According to HSE06, orthorhombic ordered Mg0.5Cd0.5Te(100) surface in #31 (11.4 Å thin film) has a surface energy of 0.26 J/m2.
At the r²SCAN+D4 level, rhombohedral Bi2S3(0001) surface in #167 (9.3 Å thin film) shows a surface energy of 0.44 J/m2.
According to PBEsol, tetragonal Y4ScAs5(001) surface in #87 (8.5 Å thin film) has a surface energy of 0.76 J/m2.
At the LDA level, tetragonal Y4ZnAl3(110) surface in #123 (5.0 Å thin film) (remark: doubtful: it includes the strain energy of another functional's geometry) shows a surface energy of 1.38 J/m2.
According to PBEsol, trigonal Ru2CoNi3(11-20) surface in #156 (5.2 Å thin film) has a surface energy of 2.95 J/m2.
According to HSE12s, hexagonal Au3Ag2In(11-20) surface in #187 (7.4 Å thin film) (remark: doubtful: it includes the strain energy of another functional's geometry) has a surface energy of 0.70 J/m2.
At the LDA level, rhombohedral Ni2AuIn4(10-11) surface in #166 (10.7 Å thin film) (remark: doubtful: it includes the strain energy of another functional's geometry) shows a surface energy of 1.09 J/m2.
At the PBEsol level, the (001) surface of V2Mo2C3 in C2/m (10.2 Å film) shows a surface energy of 2.65 J/m2.